DFT results

rhombohedral ordered TlGaS<sub>1.5</sub>Se<sub>0.5</sub> in No. 160 by DFT-r2SCAN (remark: doubtful: it includes the strain energy of another functional's geometry) -> energy of formation -0.4 eV per atom
cubic ScCdPd<sub>4</sub> in No. 216 by DFT-r2SCAN -> energy of formation -0.6 eV per atom
hexagonal Hf<sub>4</sub>AgC<sub>2</sub>S in No. 187 by DFT-HSE06 -> energy of formation -1.0 eV per atom
monoclinic ZrPt<sub>2</sub>S<sub>2</sub>Se<sub>4</sub> in No. 8 by DFT (LDA) (remark: doubtful: it includes the strain energy of another functional's geometry) -> energy of formation -0.7 eV per atom
Sc4Te7Se in Cm by DFT-r2SCAN -> energy of formation -1.2 eV per atom
cubic IrCoAl<sub>2</sub> in No. 225 by DFT-r2SCAN -> energy of formation -0.8 eV per atom
orthorhombic ordered GeSe<sub>0.8</sub>Te<sub>0.2</sub> in No. 71 by DFT (LDA) (remark: doubtful: it includes the strain energy of another functional's geometry) -> energy of formation -0.2 eV per atom
orthorhombic Mg<sub>3</sub>HfZr<sub>2</sub>Ir<sub>3</sub>Al<sub>3</sub> in No. 44 by PET-OMAD-S (machine-learned potential) -> energy of formation -0.6 eV per atom
orthorhombic Ca<sub>2</sub>Pt<sub>2</sub>Sn in No. 71 by TPSS (remark: doubtful: it includes the strain energy of another functional's geometry) -> energy of formation -0.9 eV per atom
orthorhombic PbSn<sub>3</sub>Se<sub>2</sub>S<sub>2</sub> in No. 65 by PET-OMat-S (machine-learned potential) -> energy of formation -0.4 eV per atom
Ti3Te in Pm-3n by DFT-HSE06 (remark: doubtful: it includes the strain energy of another functional's geometry) -> energy of formation -0.4 eV per atom
tetragonal NaAlI<sub>4</sub> in No. 82 by DFT-r2SCAN -> energy of formation -1.2 eV per atom
TaMo2 in P4/nmm by PET-MAD-S 1.6 (machine-learned potential) -> energy of formation -0.1 eV per atom
CsK2In2I5 in C2/m by DFT-r2SCAN -> energy of formation -1.3 eV per atom
rhombohedral ordered Cd<sub>0.4</sub>Zn<sub>0.6</sub>Se<sub>0.6</sub>Te<sub>0.4</sub> in No. 160 by vdW-DF-cx -> energy of formation -0.4 eV per atom
monoclinic ordered Sr<sub>0.5</sub>Ca<sub>1.5</sub>Ag<sub>3</sub>In in No. 6 by DFT-PBEsol -> energy of formation -0.3 eV per atom
orthorhombic ordered In<sub>0.25</sub>Al<sub>0.75</sub>P<sub>0.5</sub>As<sub>0.5</sub> in No. 35 by PET-MAD-S 1.6 (machine-learned potential) -> energy of formation -0.6 eV per atom
orthorhombic NaLi<sub>2</sub>Zr<sub>3</sub>Rh<sub>3</sub>Sn<sub>3</sub> in No. 44 by MACE-MPA-0 (machine-learned potential) -> energy of formation -0.6 eV per atom
orthorhombic In<sub>4</sub>AlP<sub>2</sub>N<sub>3</sub> in No. 44 by DFT-PBEsol -> energy of formation -0.1 eV per atom
orthorhombic ordered Hg<sub>0.5</sub>Zn<sub>0.5</sub>BeSSe in No. 35 by DFT-r2SCAN -> energy of formation -0.8 eV per atom
rhombohedral Rb<sub>4</sub>CdP<sub>2</sub> in No. 166 by DFT-HSE06 -> energy of formation -0.4 eV per atom
monoclinic HgBiSbF<sub>8</sub> in No. 8 by PET-MAD-S 1.6 (machine-learned potential) -> energy of formation -2.3 eV per atom
rhombohedral Cr<sub>2</sub>CP<sub>2</sub> in No. 166 by rVV10 -> energy of formation 0.0 eV per atom
HfZrN2 in P4/mmm by RPA@r2SCAN -> energy of formation -1.8 eV per atom